Task: estimate the optB88-vdW//rev-vdW-DF2 result for AlH<sub>2</sub>(N(CH<sub>3</sub>)<sub>3</sub>)* → AlH<sub>2</sub>* + N(CH<sub>3</sub>)<sub>3</sub>* on the Pt(111) surface (remark: the same calculation in rev-vdW-DF2 missed its lab check; a pose with a barely broken bond is lower; the path may rise further; only an estimate, as no saddle converged; further bonds break past the saddle).
Answer: activation energy (E<sub>a</sub>) relative to the adsorbed reactant state 0.28 eV

Q: What does r²SCAN+rVV10 on rev-vdW-DF2 geometries give for an ordered monolayer of the thiol C18H38S (R-SH → RS* + ½ H2, R = octadecyl) on clean θ-TaN(0001) (Ta-terminated) (remark: not checked against measurements; the uncoated surface has a lower, rebuilt form; a small difference, which magnifies errors)?
A: The differential reaction energy per molecule from 3.84 to 4.48 molecules/nm² (negative = favorable) is -4.6 eV and the differential reaction energy per molecule from 4.48 to 5.38 molecules/nm² (negative = favorable) is -2.8 eV.

Q: What does ωB97X-D3(BJ) give for the reactant complex of the gas-phase protolysis Ta((CH3)3CN)(N(CH3)2)3 + (CH3)2NNH2 → Ta(CH3N(CH3)NH)((CH3)3CN)(N(CH3)2)2 + HN(CH3)2 (multiplicity: singlet)?
A: The S − S(separated reactants) at 298 K and 1 bar is -199.5 J/(mol K) and the Hirshfeld charge of the first reactant fragment is -0.19 e.

Task: estimate the harmonic transition-state theory on RPBE//rev-vdW-DF2 result for the reaction N2O* → N2* + O* on Rh(111) precovered with 1.3 hfac per nm² (1.57 nm² cell, hfac: hexafluoroacetylacetonate) (remark: the reactant is unbound in this method, so this means little).
Answer: log10 of the rate constant of the forward reaction in s⁻¹ at 200 °C 12.2, log10 of the rate constant of the forward reaction in s⁻¹ at 300 °C 12.3 and log10 of the rate constant of the forward reaction in s⁻¹ at 400 °C 12.5